compound  symmetry  case  theory  remark  result
Zn2SnO4 (P4122) doped with In on 3.12% of the Zn sites (7.7×10²⁰ cm⁻³)  -  ordered array of neutral impurities, 6 nearest-neighbor O, pure host's r2SCAN lattice, local symmetry 2, spin-orbit coupling neglected  r²SCAN  the same calculation in HSE06 missed its lab check; another form is close in energy, and other methods may prefer it  calculated change in the band gap (undoped host with as many electrons in jellium) -0.010 eV; rise of the absorption edge (undoped host with as many electrons in jellium) 0.955 eV; optical effective mass (undoped host with as many electrons in jellium) 0.398 m_e; unscreened plasma energy (undoped host with as many electrons in jellium) 1.63 eV
MFM capacitor at V = 0 (film: Pca21 HfO2 (001), both electrodes: Pd (111))  -  t_FE = 8 cation layers, Pd (fcc) strained to the FE, abrupt interfaces, single domain, P referenced to Fm-3m fluorite  LDA on r²SCAN+rVV10 geometries  the same calculation in HSE06 missed its lab check; the electrode is strained by up to 5.3%; an electrode reconstructed  electron barrier (interface that the polarization points away from) 2.30 eV; electron barrier (interface that the polarization points toward) 3.00 eV; hole barrier (interface that the polarization points away from) 2.03 eV; hole barrier (interface that the polarization points toward) 1.34 eV
hydroxylated anatase TiO2(001), with 4.7 terminal OH per nm²  -  surface Ti atom (bonded to 5 O, and to Cl of the adsorbate; 1.6 Å below the adsorbate-free surface's top heavy atom; one of 2 alike) beside intact adsorbed SiHCl3, coverage 0.78 per nm²  PBEsol ΔSCF on r²SCAN+rVV10 geometries  its lab check passed, but had no case like this; the real surface's full reconstruction is left out; its calibration, in a metal, may not carry over; less sure for a transition metal in a compound  core-level Ti 2p3/2 binding energy (from the vacuum level of the adsorbate-free surface, calibrated to one measured line) 463.00 eV
reaction Hf(CH3)2Cp2* → Hf(CH2)(CH3)Cp2* + H* on Hf/N-terminated HfN(100)  -  -  RPBE//rev-vdW-DF2  this method puts whole depositions too far uphill; an adsorbed state has a lower form, perhaps behind a barrier  reaction energy (each species adsorbed separately) -0.38 eV
ZrN  #225  interstitial Mg (Mg_i) diffusion  r²SCAN  -  Bader charge of Mg (at the transition state) 1.57 e; magnetic moment of Mg (at the transition state) 0 μB; relaxation volume (at the transition state) 20.3 Å³; shortest Mg-N distance (at the transition state) 1.87 Å; shortest Mg-Zr distance (at the transition state) 2.25 Å
interstitial H near the interfaces of HfO2 over SiO2 on Si(110)  -  1.2 Å into the Si from interface 1, the upper (110) face of Si against SiO2, bonded to 1 O at charge +1, bonded to 1 Si at charge -1  r²SCAN  one site in one model; a metastable level in HSE06; its depth differs with its charge; the same calculation in HSE06 missed its lab check  transition level above valence band of Si (+1/0) 0.61 eV; transition level above valence band of Si (0/-1) 0.74 eV
formation of SiCl(CH2)(CH3)2 and HCl from SiCl(CH3)3 and a free Cl atom via gas-phase abstraction  -  -  CCSD(T)//ωB97X-D3(BJ)  -  reaction enthalpy at 298 K -3.1 kJ/mol
hydroxylated (0001) slab of wurtzite ZnO (bridging OH: 5.6 nm⁻²)  -  B atom (bonded to 3 Cl, and to O of the surface) of intact adsorbed BCl3, adsorbed at an areal density of 0.92/nm²  HSE06 ΔSCF on r²SCAN+rVV10 geometries  not checked against measurements; the slab has an unscreened polarization field; at best metastable, as a reacted form is lower; a bond of the surface opens  core-level B 1s binding-energy shift (relative to B bonded to 3 Cl in gaseous BCl3) -4.65 eV
borosilicate glass (BSG) with 4 B atoms per 15 Si atoms (Si30B8O72 cell)  -  one HF molecule, most favorable site in one cell, center to nearest glass atom 2.7 Å before insertion, shortest contact after insertion 1.73 Å for H–O  PBE0-D3(BJ) on r²SCAN+rVV10 geometries  not checked against measurements; the glass is a bond-switching model  solution energy (from the free gas, negative if bound) -0.46 eV
hydroxylated monoclinic ZrO2 (-111) facet with 4.5 μ-OH groups per nm²  -  Si atom (bonded to 4 F, and to 2 O of the surface) of intact adsorbed SiF4, adsorbed at an areal density of 0.75/nm²  r²SCAN+rVV10  a bond of the surface opens  shortest bond length Si-F 1.62 Å; longest bond length Si-F 1.77 Å; shortest bond length Si-O (to the surface) 1.78 Å; longest bond length Si-O (to the surface) 1.80 Å; height above the adsorbate-free surface's top heavy atom 0.8 Å
amorphous InZnO_x (In/Zn = 1/1)  -  O atom (bonded to 2 In and 2 Zn; 2.87 Å from the defect) at an O vacancy holding two H (charge 0; as two H on metals; the missing O was bonded to 3 In; nearest metals In at 1.9 Å, In at 2.3 Å, In at 2.4 Å, Zn at 3.2 Å and Zn at 3.3 Å)  r²SCAN  not checked against measurements; a learned potential made the glass; includes a lasting rearrangement of the glass; with the core hole its sign may differ  initial-state O 1s binding-energy shift (relative to its element's mean in the defect-free film) 0.05 eV; initial-state O 1s binding-energy shift (relative to the same atom without the defect) -0.02 eV
bare TiC(100)  -  ordered monolayer of the thiol C4H10S (R-SH → RS* + ½ H2, R = butyl), 4.29 molecules per nm², 2 per cell  BEEF-vdW on rev-vdW-DF2 geometries  not checked against measurements  reaction energy per molecule (from the uncoated surface and the gas, negative if favourable) -0.58 eV; work function of the uncoated surface 4.65 eV